zinc-blende gallium arsenide [F-43m, cubic], pair made of a Sn atom occupying a Ga lattice site and an As-on-Ga antisite, charge +1, atom: As with 3 As at 2.46 Å and 3 Ga at 3.09 Å, part of the defect by PBEsol ΔSCF on r²SCAN geometries (remark: such values missed their lab check; one k-point can split like atoms by about 0.3 eV) -> As 3d BE shift vs. pristine crystal 0.98 eV
(0001)-oriented β-Si₃N₄ with 6.0 NH₂ and 6.0 NH surface species per nm², band of the symmetric N-H stretch of NH2 bonded to Si (one mode per cell) at the reacting site after the step N-H* + Hf(NEtMe)4 → N-Hf(NEtMe)3* + HNEtMe, A_cell = 1.5 nm² by GGA-PBEsol (remark: not checked against measurements; the product may have lower forms; rough, from few k-points) -> infrared band strength per cell, summed over the two in-plane axes 9.0 km/mol
CuCl₂ surface with (001) orientation, reaction Cu* + 2 Cl* + 2 NH3(g) → Cu vacancy + Cu(NH2)2(g) + 2 HCl(g) at a top Cu atom (originally bonded to 4 Cl), A = 1.67 nm² per surface cell by r²SCAN+rVV10 (remark: this method missed its lab check on which materials etch; a lower magnetic state may exist) -> net reaction energy per atom removed 5.05 eV
Hf_i in a-SiN:H ([H] = 20 at.%), in the 0 charge state, mean over the most stable site of each cell by HSE06 on r²SCAN geometries (remark: not checked against measurements; the glass is a bond-switching model; the glass settled further in some cells) -> incorporation energy relative to an isolated Hf atom -6.78 eV
bare m-ZrO₂(-111) surface, ordered monolayer of the alcohol C8H18O (R-OH → RO* + H*, R = octyl, H* on a surface anion) by BEEF-vdW on rev-vdW-DF2 geometries (remark: not checked against measurements; a small difference, which magnifies errors; at one density or more, protons moved, so the layer isn't quite the equation's product) -> ΔE_rxn per additional molecule for a coverage change from 2.25 to 4.51 nm⁻² (exothermic if negative) -1.2 eV
gaseous CoCp(thf), name: (cyclopentadienyl)(tetrahydrofuran)cobalt by ωB97M-V without VV10//ωB97X-D3(BJ) (remark: not checked against measurements) -> rotationally averaged electronic polarisability in the static limit 19.5 Å³
a-In–Ga–Zn–O with cation ratio In:Ga:Zn = 10:1:1, Zn atom (bonded to 4 O; 3.42 Å from the defect) at an O vacancy holding one H (charge -1; as H on metal; the missing O was bonded to 4 In; nearest metals In at 2.0 Å, In at 2.0 Å, In at 2.5 Å, In at 2.5 Å and Zn at 3.4 Å) by r²SCAN (remark: not checked against measurements; a learned potential made the glass; it may ionize in a larger cell; metals trap two of the electrons, and in HSE06 such forms are almost never as stable as charge +1; without the cell's charged background, about 0.2 eV higher per unit of positive charge; with the core hole its sign may differ) -> initial-state contribution to the Zn 1s binding energy shift from the average over Zn atoms in the defect-free film 0.17 eV, Zn 1s BE shift (initial state only, same atom, defective minus pristine) -0.10 eV
rutile germanium dioxide [P4₂/mnm, tetragonal], Ir atom occupying a Ge lattice site, total spin moment of 1 μB in the 0 charge state and 0 μB in the -1 charge state by r²SCAN (remark: such values missed their lab check) -> reorganisation energy λ for q = 0, starting at the q = -1 equilibrium geometry 0.70 eV, Huang–Rhys factor S for relaxation in charge state 0 from the geometry of charge state -1 8.7, effective vibrational quantum ħΩ at charge 0 along the generalized coordinate Q between charge states 0 and -1 72 meV, reorganisation energy λ for q = -1, starting at the q = 0 equilibrium geometry 0.70 eV, Huang–Rhys factor S for relaxation in charge state -1 from the geometry of charge state 0 8.7, effective vibrational quantum ħΩ at charge -1 along the generalized coordinate Q between charge states 0 and -1 73 meV
non-polar orthorhombic (Pbcn) HfO2 with Al on 3.12% of the cation sites and V on 3.12% of the cation sites, stress-free, one quasi-random Hf30AlVO64 cell by r²SCAN+rVV10 -> O effective coordination number 2.8, mean bond length at O sites 2.059 Å
clean GaN(10-10), ordered monolayer of the thiol C10H5F17S (R-SH → RS* + H*, R = 1H,1H,2H,2H-perfluorodecyl, H* on a surface anion) by rev-vdW-DF2 (remark: this kind of calculation missed its lab check) -> optimal packing density among 2.03, 2.43 and 3.04 (lowest energy per molecule) 2.03 molecules/nm²
a single Si adatom on Ag(110) by transition-state theory on RPBE with r²SCAN+rVV10's prefactor (remark: the same calculation in r2SCAN+rVV10 missed its lab check on barriers) -> site-to-site jump frequency per path along the easiest direction at 25 °C 1.4e+08 s⁻¹, site-to-site jump frequency per path along the easiest direction at 100 °C 1.1e+09 s⁻¹, site-to-site jump frequency per path along the easiest direction at 250 °C 1.1e+10 s⁻¹, site-to-site jump frequency per path along the easiest direction at 400 °C 4e+10 s⁻¹
Al–N bond cleavage in AlCl₂(H₂O)-NHAl(OH)₂(H₂O) (a cluster model of AlN) by HCl in aqueous solution, reactants plus 3 explicit H2O, preformed etchant complex conc. 1 M, incoming group attaches to the metal first by PBE0-D3(BJ)/SMD//B3LYP-D4 (remark: this method missed its lab check; includes the metal's uptake of water; the metal may hold too few waters; forms with a further bridge, which can be much lower, were left out) -> Gibbs free energy of the first transition state (Al-Cl bond formation) relative to the separated reactants at 25 °C 0.0 kJ mol⁻¹, Gibbs energy with respect to the infinitely separated reactants of the intermediate with the bond intact and a new group other than water coordinated to the metal at 25 °C -3.6 kJ mol⁻¹, ΔG of TS2 vs. separated reactants (Al–N cleavage, 25 °C) 48.4 kJ mol⁻¹, Gibbs free energy change from the separated reactants to the product complex at 25 °C -60.1 kJ mol⁻¹
interstitial O near the interface of Al2O3 on cation-terminated In0.5Ga0.5As(001), 0.7 Å into the In0.5Ga0.5As from interface 2, the lower cation-terminated (001) face of In0.5Ga0.5As against Al2O3, bonded to 1 As + 1 In at charge +2, bonded to 1 Al + 1 Ga + 1 In at charge -2 by HSE (remark: one site in one model; includes a wider rearrangement of the stack; the defect moves or rebonds away from this site; a charge may be bound only by the small cell; its depth differs with its charge; this method missed its lab check) -> E_t − E_v (0/-2), In₀.₅Ga₀.₅As 0.50 eV, thermodynamic transition level (0/-2), energy below the conduction band edge of In₀.₅Ga₀.₅As 0.02 eV, (0/-2) charge transition level above the a-Al₂O₃ VBM 2.43 eV, E_C − E_t (0/-2, a-Al₂O₃) 3.01 eV
wurtzite aluminum nitride, pair made of interstitial H and a Zn atom occupying an Al lattice site, total spin moment of 1 μB in the -1 charge state and 0 μB in the -2 charge state by r²SCAN + one-dimensional multiphonon theory with HSE06 coupling (remark: one charge is never the lowest (negative U); the pair isn't bound at some charges; such values missed their lab check badly, and real capture can be far faster) -> electron trapping cross-section at 300 K, direct multiphonon mechanism, trap charge -1 before capture 2e-18 cm²
W2N [I41/amd], free-standing 0.79 nm thick (001) film, 12 atomic layers, both faces W-terminated and cut 0.14 Å above the next N layer by RPBE on rescaled r²SCAN geometries -> DOS at E_F 0.447 states/(eV atom)
pristine InAs(110), O atom (in OH; bonded to H, and to In of the surface) of the adsorbed product of the step H2O → OH* + H* (H2O dissociates at a bond to H), θ = 0.64 nm⁻² by PBEsol ΔSCF on r²SCAN+rVV10 geometries (remark: its lab check passed, but had no case like this; the product may have lower forms) -> O 1s BE (vs. E_vac of the adsorbate-free surface, one-point calibration to experiment) 534.54 eV
alpha-Al2O3 [R-3c], Ge on Al's site next to interstitial O, in its lowest form at each charge by HSE (remark: the pair may not be bound; not checked against measurements) -> relaxation volume of the defect with charge +1, electron chemical potential at the VBM 9.5 Å³, V_rel (q = +1, E_F = CBM) 17.7 Å³, formation energy shift per percent of tensile biaxial (001) strain, q = +1, at E_F = E_V -181 meV/%, dE_f/dε for uniaxial stress ∥ [100] (ε > 0 in tension, q = +1, E_F = E_VBM, min. over orientations) -83 meV/%, formation energy change per unit tensile strain under [100] uniaxial stress, highest value over orientations, q = +1, E_F at the valence band maximum -26 meV/%
Ge(111) surface with each topmost Ge atom bonded to one H atom, etch step (*Ge)GeH(OH)2 + HF(g) + H2O(g) → *GeH + GeHF(OH)2(g) + H2O(g) (HF breaking the last Ge-Ge back bond, with H2O as the proton's relay), 1.25 nm² slab model by transition-state theory on r²SCAN+rVV10 (remark: this method missed its lab check on barriers) -> log10 of the rate constant in s⁻¹ for reaction from the adsorbed state at 25 °C -15.6, log10 of the rate constant in s⁻¹ for reaction from the adsorbed state at 250 °C -3.4, log10 of the rate constant in s⁻¹ for reaction from the adsorbed state at 600 °C 3.2
gas-phase dissociative ionization e⁻ + Co(CO)2(NO)(PMe3) → Co(CO)2(PMe3) + NO⁺ + 2 e⁻ by PBE0-D3(BJ)//ωB97X-D3(BJ) (remark: not checked against measurements) -> minimum energy thermochemically required for the reaction at 0 K 11.67 eV
HZO [Pc, monoclinic], interstitial N, total spin moment of 1 μB in the -2 charge state and 0 μB in the -3 charge state by HISS + one-dimensional multiphonon theory with HSE06 coupling (remark: one charge is never the lowest (negative U); the same atoms are lower as another defect; the host also self-traps holes; from an extrapolated curve; other routes probably dominate; such values missed their lab check badly, and real capture can be far faster) -> direct NMP hole capture cross section, 300 K, charge state -3 1.4e-22 cm²
β-phase Ga₂O₃(-201) with an amorphous SiO₂ overlayer, interstitial H (charge -1; 1.1 Å into the β-Ga2O3 from the interface; nearest its centre are H at 0.0 Å, Ga at 1.6 Å and Ga at 2.1 Å) in a stack by PBEsol on HSE06 geometries (remark: atoms' shifts narrowly missed their lab check; one small model of the interface; includes a wider rearrangement of the stack; a lower structure may be missing) -> initial-state O 1s core-electron binding energy shift (ΔCEBE) induced by the defect on one atom lying 2.8 Å from its centre, the 3rd of 3 classes at that radius from highest to lowest value -0.69 eV, defect-induced initial-state O 1s binding-energy shift for one atom 2.8 Å from the defect center (2nd highest value among 3 site types at that distance) -0.60 eV, initial-state contribution to the defect-induced O 1s binding-energy shift ΔE_B of an individual atom 2.8 Å from the defect center (algebraically largest of 3 distinct shifts at that distance) -0.20 eV, mean initial-state O 1s core-level shift (CLS) in binding energy due to the defect for 2 atoms at 2.9 Å from its centre -0.15 eV, initial-state shift in the 1s binding energy of one oxygen atom caused by the defect centered 3.0 Å away -0.10 eV, initial-state shift in the 1s binding energy of one oxygen atom caused by the defect centered 3.1 Å away -1.69 eV
(101) surface of α-cristobalite SiO₂ with 4.9 Q³ silanols per nm², reaction O-La(C5H5)2* + H2O → O-La(C5H5)(OH)* + CpH (co-reactant's ligand exchange; following O-H* + LaCp3 → O-La(C5H5)2* + CpH; the grafted La is bonded to two O and two OH of the surface), lateral cell size 1.63 nm² by transition-state theory on RPBE//r²SCAN+rVV10 (remark: r2SCAN+rVV10 missed its lab check on barriers; a lower path may exist) -> log10 of the rate constant (s⁻¹) for reaction from the adsorbed state at 300 °C 7.7, log10 of the rate constant (s⁻¹) for reaction from the adsorbed state at 400 °C 8.7
amorphous In-Zn oxide (In:Zn = 1:2), Zn atom (bonded to 3 O; to 4 O without the defect; 3.92 Å from the defect) at an O vacancy holding one H (charge -1; as H on metal; the missing O was bonded to 3 Zn; nearest metals Zn at 1.7 Å, Zn at 1.7 Å, Zn at 2.8 Å, Zn at 3.1 Å and In at 3.1 Å) by r²SCAN (remark: not checked against measurements; a learned potential made the glass; it may ionize in a larger cell; metals trap two of the electrons, and in HSE06 such forms are almost never as stable as charge +1; includes a lasting rearrangement of the glass; without the cell's charged background, about 0.2 eV higher per unit of positive charge; with the core hole its sign may differ) -> initial-state contribution to the Zn 1s binding energy shift from the average over Zn atoms in the defect-free film 0.58 eV, Zn 1s BE shift (initial state only, same atom, defective minus pristine) 0.28 eV
shorted capacitor of tetragonal (P4mm) BaTiO₃ (001) on SrO-ended SrRuO₃(001) and under Ag(001), 17 cation planes thick, ending in TiO2, cubic perovskite SrRuO3 and fcc Ag strained to fit the film, abrupt single-domain model, polarized away from the top interface, reached by spontaneous reversal from the opposite polarity, planes counted from the interface that the polarization points away from by r²SCAN+rVV10 (remark: not checked against measurements) -> layer-averaged cation Bader charge (cation layer 7) 2.29 e, layer-averaged cation Bader charge (cation layer 8) 1.56 e, layer-averaged cation Bader charge (cation layer 9) 2.29 e, layer-averaged cation Bader charge (cation layer 10) 1.56 e, layer-averaged cation Bader charge (cation layer 11) 2.28 e, layer-averaged cation Bader charge (cation layer 12) 1.56 e